Computed values

At the HISS level, V_O near the a-HfO2/a-InGa3Zn2O8 interface (5.8 Å from interface 1 in a-HfO2, coordinated by 4 Hf) (remark: one site in one model; shallow levels aren't counted; a lower structure may be missing) shows a stable charge across the gap of amorphous InGa3Zn2O8 of 2 e.